DFT-PBEsol run on Ge3 Rh1 Sr1(100) (I4mm), thickness t = 4.4 Å finished: work function Φ = 3.91 eV
DFT-PBEsol run on Ge2 Ni1 Pd2 Ru1(001) (P4_2/nmc), thickness t = 19.1 Å finished: work function Φ = 4.79 eV
DFT (r2SCAN) run on Ca3Au9Sn2 (C2/m), (001) surface, 13.4 Å film finished: work function Φ = 3.65 eV
DFT-PBEsol run on Au4 Lu1(101) (I4/m), thickness t = 10.5 Å finished: work function Φ = 4.87 eV
DFT-PBEsol run on As1 Cl1 Sr2(10-10) (R-3m), thickness t = 7.7 Å finished: work function Φ = 3.09 eV
hybrid DFT (HSE06) run on Ba1 In2 Pd1 Pt1(100) (P4/nmm), thickness t = 7.1 Å (remark: doubtful: the cells may differ in a second way, such as a distortion that only some of them made, so their differences needn't come from the stated change) finished: work function Φ = 3.51 eV
hybrid DFT (HSE06) run on ordered Hf1.5Zr0.5Rh(110) (P4/mmm), thickness t = 4.6 Å finished: work function Φ = 3.82 eV
DFT (r2SCAN) run on Fe3Co4, (001) film, about 10 Å thick ({100} on the underlying cubic axes), with Mn for the outermost Co finished: work function Φ = 3.61 eV
DFT-PBEsol run on As2 Au1 In1(010) (C2/m), thickness t = 7.4 Å finished: work function Φ = 4.51 eV
DFT (r2SCAN) run on Sn1 Ti3(100) (I4/mmm), thickness t = 8.0 Å finished: work function Φ = 4.09 eV
DFT-PBEsol run on Al5 Co2 Ni1 Ru2(11-20) (R-3m), thickness t = 6.1 Å finished: work function Φ = 4.86 eV
r2SCAN+rVV10 run on B3 Fe1 Mn1(001) (Cmcm), thickness t = 5.9 Å finished: work function Φ = 5.20 eV
DFT (r2SCAN) run on Au1 Ga1 Zr1, (110)-oriented film, ~13 Å thick, outermost Ga replaced by Al finished: work function Φ = 4.03 eV
r2SCAN+rVV10 run on Au1 Ni2 Sn4(10-11) (R-3m), thickness t = 3.6 Å finished: work function Φ = 4.32 eV
DFT-PBEsol run on Al4 Mg1 Pd5(110) (P4/mmm), thickness t = 4.3 Å finished: work function Φ = 4.57 eV
DFT-PBEsol run on Y6N5F, (010) film, about 10 Å thick ({110} on the underlying cubic axes) finished: work function Φ = 2.95 eV
hybrid DFT (HSE06) run on ytterbium trialuminide, (311)-oriented film, ~8 Å thick, outermost Al replaced by Pb finished: work function Φ = 3.68 eV
DFT (LDA) run on Al1 Pb2 Ti5(101) (I4/mcm), thickness t = 11.6 Å finished: work function Φ = 4.00 eV
r2SCAN+SOC run on La2Cu2O5 (Pbam), (100) surface, 5.4 Å film finished: work function Φ = 3.62 eV
hybrid DFT (HSE06) run on Al2 C2 Nb1 Zr3(11-20) (P3m1), thickness t = 6.5 Å finished: work function Φ = 2.95 eV
DFT (r2SCAN) run on Pd5 Se2 Sn1, two-dimensional structure finished: work function Φ = 4.99 eV
hybrid DFT (HSE06) run on Na2 S3 Se1 Ta2(11-20) (P3m1), thickness t = 8.5 Å finished: work function Φ = 3.54 eV
DFT (r2SCAN) run on Au3 Ca2 Pd2(001) (C2/m), thickness t = 12.8 Å finished: work function Φ = 4.43 eV
BEEF-vdW run on Hf1 N6 Sc5(010) (C2/m), thickness t = 14.2 Å finished: work function Φ = 2.75 eV
DFT-PBEsol run on Ag2Al (Cm), (010) surface, 4.4 Å film finished: work function Φ = 4.43 eV
hybrid DFT (HSE06) run on Cr1 Ni3 Pt1(100) (C2/m), thickness t = 6.3 Å finished: work function Φ = 4.49 eV
MGGAC run on As1 Hf1 Rh1(001) (Pnma), thickness t = 11.3 Å finished: work function Φ = 4.07 eV
HSE12s run on Cu1 Ga2 Sc2(100) (P4/mbm), thickness t = 12.9 Å finished: work function Φ = 3.38 eV
DFT (LDA) run on ordered Sb2Se1.5Te1.5(001) (Immm), thickness t = 10.8 Å finished: work function Φ = 4.59 eV
mBEEF run on Au1 Zr8(001) (I4/mmm), thickness t = 8.4 Å finished: work function Φ = 3.54 eV
hybrid DFT (HSE06) run on Nb2VMo (Fm-3m), (110) surface, 4.5 Å film finished: work function Φ = 4.50 eV
HSEsol run on In3 Ir1(100) (Pnma), thickness t = 7.5 Å finished: work function Φ = 4.12 eV